formula  system  method  remark  Si 2p3/2 core ionization energy (relative to the vacuum level of the surface with no adsorbate, calibrated using one experimental peak) [eV]  silicon 2p3/2 core-electron binding energy shift (ΔCEBE) from the same level in the substrate [eV]  Si 2p3/2 CLS in the initial-state approximation, relative to the substrate peak [eV]  ΔBE_final(Si 2p3/2) vs. substrate peak [eV]
bare Si(100) p(2×2) surface with tilted dimers  surface Si atom (bonded to 3 Si, and to In of the adsorbate; 0.3 Å below the adsorbate-free surface's top heavy atom; one of 2 alike) beside reacted InMe3 (split into CH3In (on Si) and 2 × CH3 (on Si)), surface coverage 0.85 nm⁻²  r2SCAN ΔSCF on r2SCAN+rVV10 geometries  its lab check passed, but had no case like this; other products may be lower  104.09  -0.16  -0.07  -0.09